Simulation summary

formula & space group & system & theory & surface energy [J/m2] \\
\hline
HfZn2Al & P4/mmm & (112) surface & r²SCAN & 1.97 \\
GeC6As2H18Cl4 & P21/c & (11-2) surface & r²SCAN+rVV10 & 0.15 \\
W24Mo7Sn & Fm-3m & (211) surface & r²SCAN & 3.45 \\
SrGaSn & P6$_3$/mmc & (10-14) slab & r²SCAN+rVV10 & 0.70 \\